Computed values

Cu6SbAsSe8 in Amm2 was studied in PW91 (remark: doubtful: it includes the strain energy of another functional's geometry), where its energy relative to the composition-weighted average of Cu3SbSe4 and Cu3AsSe4 in their I-42m forms equals 1.772 meV per atom.